Computed values

* (0001) surface of α-Al2O3 with 0.7 HBr per nm² adsorbed on the clean surface, reaction HBr(g) → HBr(surface, split or whole), 1.37 nm^2 surface supercell: r²SCAN+rVV10 (remark: not checked against measurements) average ΔE of reaction over the coverage range from zero to the present coverage -2.25 eV
* bare Ru(0001) following nitrogen adsorption, 5.3 × 10¹⁴ cm⁻² N added, reaction N(g) → N(surface), 0.76 nm^2 surface supercell: rev-vdW-DF2//r²SCAN+rVV10 (remark: r2SCAN+rVV10 missed its lab check) average ΔE of reaction over the coverage range from zero to the present coverage -6.08 eV
* AlN(10-10), with one NH2 on each top Al and one H on each top N, after replacing 2.2 NH2 per nm² by Cl, reaction NH2(surface) + 1/2 Cl2(g) → Cl(surface) + 1/2 N2(g) + H2(g), 0.93 nm^2 surface supercell: RPBE//r²SCAN+rVV10 (remark: not checked against measurements) average ΔE of reaction over the coverage range from zero to the present coverage -1.08 eV
* (100)-(2×1) Si0.5Ge0.5 with a single H on each dimer atom, having adsorbed 2.4 HCl per nm², reaction HCl(g) → HCl(surface, split or whole), 1.23 nm^2 surface supercell: rev-vdW-DF2//r²SCAN+rVV10 (remark: r2SCAN+rVV10 missed its lab check on metals; a rebuilt layer, which a real surface needn't reach; one random arrangement of the alloy) average ΔE of reaction over the coverage range from zero to the present coverage -0.81 eV, interval-averaged reaction energy (coverage from 1.6/nm² to the current coverage) -0.63 eV
* initially bare anatase TiO2(101), after replacing 2.6 O per nm² by 2 F each, reaction O(surface) + F2(g) → 2 F(surface) + 1/2 O2(g), 1.16 nm² cell: HSE06//r²SCAN+rVV10 (remark: not checked against measurements) average ΔE of reaction over the coverage range from zero to the present coverage -4.52 eV
* hydroxylated monoclinic HfO2(-111), with 2.3 terminal OH and 2.3 bridging OH per nm², after replacing 4.6 OH per nm² by Cl, reaction OH(surface) + 1/2 Cl2(g) → Cl(surface) + 1/2 O2(g) + 1/2 H2(g), 1.31 nm^2 surface supercell: HSE06//r²SCAN+rVV10 (remark: not checked against measurements) average ΔE of reaction over the coverage range from zero to the present coverage 1.38 eV
* H-terminated Si(111) (one H per top Si atom) with 5.2 H per nm² replaced by I, reaction H(surface) + 1/2 I2(g) → I(surface) + 1/2 H2(g), 1.15 nm^2 surface supercell: rev-vdW-DF2//r²SCAN+rVV10 (remark: r2SCAN+rVV10 missed its lab check on metals) average ΔE of reaction over the coverage range from zero to the present coverage -0.85 eV
* bare buckled-dimer Ge(100), p(2×2) cell, following bromine adsorption to 7.8 × 10¹⁴ cm⁻², reaction 1/2 Br2(g) → Br(surface), 1.28 nm^2 surface supercell: rev-vdW-DF2//r²SCAN+rVV10 (remark: r2SCAN+rVV10 missed its lab check on metals; a rebuilt layer, which a real surface needn't reach) average ΔE of reaction over the coverage range from zero to the present coverage -1.48 eV, interval-averaged reaction energy (coverage from 6.2/nm² to the current coverage) -0.56 eV
* initially bare Mo(110), after adsorbing 7.2 Cl per nm², reaction Cl(g) → Cl(surface), 0.84 nm² cell: RPBE//r²SCAN+rVV10 (remark: r2SCAN+rVV10 missed its lab check) average ΔE of reaction over the coverage range from zero to the present coverage -3.67 eV
* bare Cu(110) following iodine adsorption, 11.2 × 10¹⁴ cm⁻² I added, reaction HI(g) → I(surface) + 1/2 H2(g), 0.72 nm^2 surface supercell: r²SCAN+rVV10 (remark: this method missed its lab check; a rebuilt layer, which a real surface needn't reach) average ΔE of reaction over the coverage range from zero to the present coverage -1.35 eV
* F-containing a-SiO2 after O → 2 F exchange at 0.7 O/nm² (rearranged structure), reaction O(surface) + 2 HF(g) → 2 F(surface) + H2O(g), 1.45 nm^2 surface supercell: r²SCAN+rVV10 (remark: not checked against measurements; one patch of a glass that a learned potential made) average ΔE of reaction over the coverage range from zero to the present coverage -1.36 eV
* Br-exchanged β-Si3N4(0001) (initially 6.0 NH2 and 6.0 NH per nm², 0.7 NH2 per nm² replaced by Br), reaction NH2(surface) + 1/2 Br2(g) → Br(surface) + 1/2 N2(g) + H2(g), 1.50 nm^2 surface supercell: RPBE//r²SCAN+rVV10 (remark: not checked against measurements) average ΔE of reaction over the coverage range from zero to the present coverage -0.08 eV
* bare Al(110) following iodine adsorption, 1.1 × 10¹⁴ cm⁻² I added, reaction HI(g) → I(surface) + 1/2 H2(g), 0.90 nm^2 surface supercell: r²SCAN+rVV10 (remark: this method missed its lab check) average ΔE of reaction over the coverage range from zero to the present coverage -1.69 eV
* TiN(100) + 2.8 F/nm² (adsorbed on the bare surface), reaction F(g) → F(surface), 0.71 nm^2 surface supercell: RPBE//r²SCAN+rVV10 (remark: not checked against measurements) average ΔE of reaction over the coverage range from zero to the present coverage -5.06 eV
* 4H-SiC(0001) slab with each top Si singly terminated by OH, after one-for-one replacement of OH with F to a coverage of 3.1 F/nm², reaction OH(surface) + 1/2 F2(g) → F(surface) + 1/2 O2(g) + 1/2 H2(g), 0.98 nm^2 surface supercell: RPBE//r²SCAN+rVV10 (remark: r2SCAN+rVV10 missed its lab check on metals; on the hexagonally stacked one of this polytype's two terraces; the starting surface has a lower form) average ΔE of reaction over the coverage range from zero to the present coverage -0.69 eV
* reconstructed fluorinated (010) surface of β-Ga2O3, with F in terminal and bridging sites, following adsorption of 4.4 HF per nm², reaction HF(g) → HF(surface, split or whole), 1.37 nm^2 surface supercell: r²SCAN+rVV10 (remark: not checked against measurements; a rebuilt layer, which a real surface needn't reach) average ΔE of reaction over the coverage range from zero to the present coverage -1.17 eV, interval-averaged reaction energy (coverage from 2.9/nm² to the current coverage) -1.20 eV